DFT results

- Sr3AsBr3 (Pm-3m, #221): GGA-PBEsol conduction-band effective mass 0.37 m0
- Hf2CSi (Pmn21): PET-OMat-S (machine-learned potential) ΔHf -0.53 eV atom⁻¹
- MoB3 (R-3m, #166): r²SCAN ΔHf -0.34 eV atom⁻¹
- scrutinyite (PbO2), strained +1.2% in shear between [001] and [100]: PET-MAD-S 1.6 (machine-learned potential) wavenumber of the lowest-lying optical phonon at the Brillouin zone centre (negative if imaginary) 83.77 cm^-1